Computed values

Task: estimate the transition-state theory on r²SCAN+rVV10 (no better than guessing on published processes) result for the initial uptake of tricarbonyl(trimethylenemethane)ruthenium after the inhibitor acetic acid (100 Pa; a layer with a one-molecule gap in each cell wherever it stays) on bare Ru(0001) as against amorphous SiO2 with 4.1 × 10¹⁴ OH/cm² (precursor pressure at the surface 10 Pa) (remark: this method missed its lab check on sticking probabilities; first steps on ideal surfaces, not a film's selectivity; one patch of a glass that a learned potential made; the reference surface relaxed to a lower form; the slab has a lower form; this approach missed its lab check on selectivity; uptake on Ru(0001) is rough).
Answer: log10 of the uptake selectivity for Ru(0001) over SiO2 (ratio of rates) at 150 °C -7.8